monoclinic HfO2 (P21/c), W on Hf's site next to a vacancy of O, on the O site with 4 Hf neighbours at a mean 2.20 Å, net spin 2 μB at charge +2 and 1 μB at charge +1, in a metastable form at charge +2
functional: r2SCAN meta-GGA
remark: the host also self-traps holes; such values missed their lab check
luminescence band width at 0 K for capture of a hole by the defect with charge +1: 0.46 eV

C (Fd-3m), Be on C's site next to interstitial H, net spin 1 μB at charge 0 and 0 μB at charge -1
functional: HSE06 hybrid DFT
remark: such values missed their lab check
PL FWHM (0 K, electron capture, initial charge 0): 0.49 eV

ordered Hf₀.₅Zr₀.₅O₂ (Pc, No. 7), oxygen vacancy adjacent to hydrogen in an interstitial position, at an O site coordinated by 2 Hf and 2 Zr (mean distance 2.19 Å), magnetic moment 0 μB in charge state -1 and 1 μB in charge state -2, metastable configuration in charge state -2
functional: HISS
remark: the host also self-traps holes; such values missed their lab check
luminescence band width at 0 K for capture of a hole by the defect with charge -2: 0.49 eV

3C-CSi, hydrogen in an interstitial position, spin-polarized, total moment 1 μB at charge state 0 and 0 μB at charge state -1, not the lowest-energy structure but a metastable one at charge state 0
functional: HSE06 hybrid DFT
remark: one charge is never the lowest (negative U); such values missed their lab check
PL FWHM (0 K, electron capture, initial charge 0): 0.43 eV

Si-I, substitutional arsenic adjacent to substitutional platinum, total magnetization (μB): 0 for q = +1, 1 for q = 0
functional: r2SCAN meta-GGA
remark: such values missed their lab check
PL FWHM (0 K, electron capture, initial charge +1): 0.06 eV
luminescence band width at 0 K for capture of a hole by the defect with charge 0: 0.11 eV

β-N₄Si₃, phosphorus at the silicon position adjacent to oxygen in an interstitial position, spin-polarized, total moment 1 μB at charge state -2 and 0 μB at charge state -3, not the lowest-energy structure but a metastable one at charge state -2
functional: HISS
remark: it has rearranged away from the named sites; one charge is never the lowest (negative U); such values missed their lab check
PL FWHM (0 K, electron capture, initial charge -2): 0.76 eV
luminescence band width at 0 K for capture of a hole by the defect with charge -3: 0.63 eV

wurtzite GaN (P63mc), Mg on Ga's site next to a vacancy of Ga, net spin 0 μB at charge 0 and 1 μB at charge -1, in a metastable form at charge -1
functional: HISS
remark: such values missed their lab check
PL FWHM (0 K, electron capture, initial charge 0): 0.53 eV
luminescence band width at 0 K for capture of a hole by the defect with charge -1: 0.54 eV